First-principles data

HSE06 run on InAl3Si2O10 (No. 34), on the lattice of Al3GaSi2O10 finished: theoretical minimum direct band gap = 6.154 eV
r2SCAN run on ZnCd2Te3 (No. 156), +1% biaxial strain in the (0001) plane finished: theoretical minimum direct band gap = 1.159 eV
LDA run on Cs2SnCl3Br (I4mm) finished: theoretical minimum direct band gap = 1.082 eV
HSE06 run on HgCd5S2Te4 (No. 156) finished: theoretical minimum direct band gap = 0.736 eV, hole conductivity effective mass (directional harmonic mean) = 0.231 mₑ
HISS run on InSc2Y2N5 (No. 160) finished: theoretical minimum direct band gap = 2.814 eV
r2SCAN run on B2CSe (No. 122) finished: theoretical minimum direct band gap = 1.054 eV
HSE06 run on K6OTe2 (No. 225) finished: theoretical minimum direct band gap = 2.102 eV, hole conductivity effective mass (directional harmonic mean) = 0.771 mₑ
DD-RSH-CAM run on GaAl2P2As (Imm2) finished: theoretical minimum direct band gap = 2.456 eV
HSE06 run on YRb3Cl6 (No. 148), on the lattice of Rb3YBr6 finished: theoretical minimum direct band gap = 6.153 eV
HSEsol run on Al2Cd2S2Se3 (No. 164) finished: theoretical minimum direct band gap = 1.509 eV
DD-r²SCANH run on Zn3AgKO4 (No. 8), +2.4% biaxial strain in the (010) plane, other dimensions held finished: theoretical minimum direct band gap = 2.279 eV
r²SCAN0 run on chalcopyrite lithium indium sulfide finished: theoretical minimum direct band gap = 4.223 eV; vs measured: LiInS2 (orthorhombic, Pna21): band gap 3.57 eV (direct)